Simulation summary

1. Mg₄Nb₂Se₉ [P6₃/m, hexagonal]: TM volume 23.4 Å^3/atom